Simulation summary

Zr2Ir3In2 (R-3m) / SevenNet-0 (machine-learned potential) / polycrystalline shear modulus in the Voigt-Reuss-Hill approximation: 26.56 GPa / Young's modulus (Voigt–Reuss–Hill average): 74.80 GPa / single-crystal elastic constant C11: 186.2 GPa / single-crystal elastic constant C12: 134.1 GPa / single-crystal elastic constant C13: 103.2 GPa / single-crystal elastic constant C33: 173.1 GPa
Ga4NP2As (No. 25), neutral As vacancy (V(As)), cell size N_atoms = 32 / r²SCAN / calculated E_LUMO − E_HOMO: 0.000 eV
SnNiRh2 (No. 225), Ag replacing Rh (Ag(Rh)), 1 in every 16 substituted / GGA-PBEsol (remark: doubtful: the average over energy may be far from the value at the Fermi level itself, and can even change the other way) / spin polarization near EF: -36.62 %
C15 Al2Yb / r2SCAN+D3(BJ)-ATM (remark: doubtful: the average over energy may be far from the value at the Fermi level itself, and can even change the other way) / density of states N(E) averaged over approximately EF ± 0.4 eV: 3.206 states/eV per atom
Cu8AuNi2(001) surface (No. 12), 5.5-Å-thick slab / vdW-DF3-opt1 / calculated bandgap energy: 0.00 eV
orthorhombic HfCaO3, S replacing O (S(O)) (next to 2 Ca and 2 Hf), 1 in every 24 substituted / AM05 / calculated max. energy gap near EF: 3.759 eV / calculated E_LUMO − E_HOMO: 3.759 eV
Ca4Ru4B3C (I4mm) / SCAN / density of states N(E) averaged over approximately EF ± 0.4 eV: 0.519 states/eV per atom
MgTe (No. 166), freestanding sheet, thickness of 4 layers / DFT-LDA / VBM depth below vacuum: 5.76 eV